First-principles data

Q: What does HISS give for Pd substituting for Hf in monoclinic HfO2 (μ_tot(q = -3) = 1 μB, μ_tot(q = -4) = 0 μB) (remark: it has rearranged away from the named sites; a lower electronic state was found; one vibration describes it poorly; the host also self-traps holes; such values missed their lab check)?
A: The emission linewidth at 0 K for hole capture by the -4 charge state is 0.41 eV.